Computed values

HSE06 predicts that NaAgBi2S4 (space group P2/m, no. 10) has a theoretical Eg^dir of 2.02 eV.

r2SCAN+rVV10 gives cesium tetrabromozincate (space group Pnma, no. 62) a theoretical Eg^dir of 4.47 eV.

HSE06 predicts that BiC2O3 (space group C2/m, no. 12) has a theoretical Eg^dir of 3.76 eV.

HSE06 predicts that lithium potassium tungstate (space group P6_3, no. 173) has a theoretical Eg^dir of 6.24 eV.

r2SCAN+rVV10 gives LaSbN2 (space group C2/c, no. 15) a theoretical Eg^dir of 1.08 eV.

HSE06 predicts that ordered SrSn0.5Ge0.5O3 (space group I4/m, no. 87) has a theoretical Eg^dir of 2.99 eV.

HSE06 gives BaMnZnP2 (space group I-4m2, no. 119) a theoretical Eg^dir of 1.41 eV.

HSE06 gives CaMgSn2O6 (space group R3) a theoretical Eg^dir of 4.71 eV.

r2SCAN+rVV10 predicts that NaAlSiO4 (space group P1, no. 1) has a theoretical Eg^dir of 5.07 eV.

HSE06 predicts that NaTaB2O6 (space group Cm, no. 8) has a theoretical Eg^dir of 5.96 eV, a mass per unit volume of 4.02 g/cc and an energy relative to competing phases of 34 meV atom⁻¹.

HSE06 gives zinc telluride a theoretical Eg^dir of 2.24 eV. Measurements on it find a band gap of 2.2 eV (cubic, 298 K).

HSE06 gives Li8GeO6 (space group R-3, no. 148) a theoretical Eg^dir of 6.23 eV, a mass per unit volume of 3.13 g/cc and an energy relative to competing phases of 69 meV atom⁻¹.